r²SCAN+SOC predicts that SrMg₂Y(1 1 0) (space group P4/mmm) (13.9-Å-thick slab) has a vacuum work function of 3.27 eV.
PBEsol predicts that MgIn₂(10-10) (space group P-62m) (9.7-Å-thick slab) has a vacuum work function of 3.68 eV.
r²SCAN predicts that Nb₃Cr(1 1 0) (space group Fm-3m) (9.0-Å-thick slab) has a vacuum work function of 4.47 eV.
PBEsol predicts that the (110) surface of BaSrAgBi (space group F-43m) (8.6 Å film) (remark: doubtful) has a vacuum work function of 2.87 eV.
AM05 gives a film, in (110) orientation, of Ti₃Fe₂Pd (thickness t ≈ 8 Å (ordered-cell indices)) a vacuum work function of 3.82 eV.
rev-vdW-DF2 predicts that CsCl-type LiTl(1 1 0) (7.2-Å-thick slab) (remark: doubtful) has a vacuum work function of 3.95 eV.
PBEsol gives Ni₃Fe(11-20) (space group R-3m) (3.7-Å-thick slab) a vacuum work function of 4.49 eV.
HSE06 predicts that a film, in (110) orientation, of PdNi₄ (around 8 Å thick, {210} surface in the parent cubic setting, substitutional Fe on the outermost Ni sites) (remark: doubtful) has a vacuum work function of 3.55 eV.